According to DFT (r2SCAN), Cu3K2RbAsP (R3m, no. 160) has a static dielectric constant κ of 10.4.

At the DFT (PBEsol) level, ScCN2F (Cmcm) shows a static dielectric constant κ of 16.2.